Computed values

Q: What does r2SCAN give for tetragonal Al$_{3}$CuPt$_{4}$Sr$_{2}$ [P-4m2, No. 115]?
A: The DOS at E$_{F}$ with SOC is 0.42 per eV per atom.

Task: estimate the r2SCAN result for rhombohedral Ga$_{8}$ZnAg$_{6}$ [R-3, No. 148].
Answer: mean Bader basin volume V$_{Bader}$ of Ag 19.0 Å^3, mean Bader basin volume V$_{Bader}$ of Zn 16.4 Å^3 and mean Bader basin volume V$_{Bader}$ of Ga 17.8 Å^3

Q: What does r²SCAN+SOC give for monoclinic ZrTlS$_{2}$F [P2$_{1}$/m, No. 11]?
A: The spin-splitting energy ΔE (VB) is 0.00 meV, the VB spin-splitting coefficient α is 0.00 eV Å, the spin-splitting energy ΔE (CB) is 0.00 meV and the spin-splitting coefficient α for conduction electrons is 0.00 eV Å.

Task: estimate the r²SCAN+U shifted to the HSE06 gap result for monoclinic LiNiCO$_{7}$S [P2$_{1}$, No. 4].
Answer: refractive index extrapolated to infinite wavelength 1.84, electronic dielectric constant 3.38, n(589 nm) 2.30, optical anisotropy Δn in the long-wavelength limit 0.519, optical birefringence at 589 nm 1.295 and direct absorption edge (α = 1 μm⁻¹) 2.14 eV